[HISS] interstitial In near the interface of amorphous Al2O3 on amorphous InGa3Zn2O8, 1.0 Å into the amorphous Al2O3 from interface 1, bonded to 4 O at charge +3, Fermi level at the VBM of amorphous InGa3Zn2O8, against tetragonal In (remark: one site in one model; includes a wider rearrangement of the stack; the defect moves or rebonds away from this site; not converged with the cell's size; an unsure charge correction; a hybrid's energy for a metal is a doubtful reference; not checked against measurements): E^f (q = +3) = -12.20 eV
[r²SCAN ΔSCF on r²SCAN+rVV10 geometries] clean (111)-oriented Cu2O surface, N atom (bonded to O of the surface) of reacted NF3 (split into NO (with O from the slab, with no bond to the surface) and 3 × F (on Cu)), surface concentration Γ = 0.81 nm⁻² (remark: not checked against measurements; another termination may be more stable; the surface is metastable, as it has a lower form; includes a rearrangement of the slab; other products may be lower; functionals disagree widely): initial-state part of BE(N 1s) − BE(1s of N bonded to 3 F in NF3 gas) = -1.07 eV